Computed values

O_i near SiO2/4H-SiC on the polar (0001) and (0001̄) faces (model 3), 1.0 Å deep in amorphous SiO2, counted from interface 1 (Si face (0001) of 4H-SiC), coordinated by 2 Si at charge 0, by 2 Si at charge -2; HSE06 (remark: one site in one model; one charge is only metastable; its rebonding leaves an atom further out short of a bond; the defect moves or rebonds away from this site; this method missed its lab check; includes rebonding); vertical transition level for charge -1 to 0 above the VBM of 4H-SiC: 0.45 eV; structural relaxation energy after vertical charging, q = -1 to q = 0: 3.87 eV; ΔQ = (Σ m_i ΔR_i²)^½ between charge states 0 and -1: 6.6 amu^½ Å